Simulation summary

The (1-20) surface of LaBN2 (P-1) was studied in r2SCAN, where its E_surf equals 1.23 J/m². Within r2SCAN, a tetragonal Mg2NiRhAs2(100) slab (#115) (non-spin-polarized) (remark: perhaps lowered by a distortion) is found to have an E_surf of 0.93 J/m². The (101) surface of TlAgF2 (Pnma) was studied in r2SCAN, where its E_surf equals 0.20 J/m². Within r2SCAN, a hexagonal ScNiAl(0001) slab (#189) (non-spin-polarized) is found to have an E_surf of 1.75 J/m². a rhombohedral Sc2Hf3Co3Cu2Sn2Sb3(11-20) slab (#160) (non-spin-polarized) was studied in r2SCAN, where its E_surf equals 1.77 J/m². Within r2SCAN+rVV10, a cubic perovskite RbNbO3(210) slab is found to have an E_surf of 0.94 J/m². a monoclinic CuMnS2(10-1) slab (#8) was studied in r2SCAN, where its E_surf equals 0.58 J/m². Within r2SCAN, a NiAs-type PtPb(10-10) slab is found to have an E_surf of 0.73 J/m². a tetragonal La15Pt44B16(001) slab (#107) was studied in r2SCAN, where its E_surf equals 1.24 J/m². Within r2SCAN, a trigonal Ni4CoTe8(01-12) slab (#164) (non-spin-polarized) is found to have an E_surf of 0.38 J/m². The (10-14) surface of CaGa2Sb2 (R-3m) was studied in r2SCAN, where its E_surf equals 0.42 J/m². The (311) surface of Cd2Ta2O7 (Fd-3m) was studied in r2SCAN, where its E_surf equals 1.50 J/m².